Computed values

ScInO$_{3}$ in R3c, under 12 GPa pressure
functional: MACE-MPA-0+D3(BJ) (machine-learned potential)
V/N: 11.6 Å³ per atom